Calculated properties

Formula & Space group & Case & Theory & Result \\
\hline
MgHg4SeTe4 & Imm2, no. 44 & neutral tellurium vacancy (V_Te) (site 3 of 4), 30-atom supercell & HSE06 hybrid DFT & theoretical widest gap near the Fermi level 0.994 eV; theoretical gap between filled and empty levels 0.994 eV \\
platinum & - & substitutional niobium impurity (Nb_Pt), 12.5% Nb substitution & PBEsol+DMFT & largest lasting moment of a d shell in the paramagnet 0.109 μB; largest instantaneous moment of a d shell 1.713 μB \\
scandium aluminum nitride (Sc3AlN4) & P-43m, no. 215 & - & PET-OMat-S (machine-learned potential) & shear modulus (Hill average) 54.10 GPa; Young's modulus (Hill average) 144.5 GPa; energy of mixing from AlN and ScN in the F-43m structure 69.58 meV/atom; Poisson's ratio (Hill average) 0.336; longitudinal speed of sound in a polycrystal 8.110 km/s; transverse speed of sound in a polycrystal 4.034 km/s \\
CaHf2Ir2 & I4/mmm & Zr substituting for Hf, 1 in 10 & BEEF-vdW & density of states within about 0.4 eV of the Fermi level 0.610 states/eV per atom \\